Simulation summary

Within DFT (PBEsol), ordered In$_{0.5}$Al$_{0.5}$Sb in No. 115 (-1% (001) biaxial strain) is found to have a strain-induced change in total energy of 1.576 meV/atom and an average in-plane stress (tensile positive) of -0.715 GPa.
Na$_2$Pb$_2$S$_3$ in No. 12 ([001] axis strained by +1.5%, remaining dimensions unchanged) was studied in r2SCAN meta-GGA, where its strain-induced change in total energy equals 0.719 meV/atom and its uniaxial tensile stress (negative in compression) equals 0.534 GPa.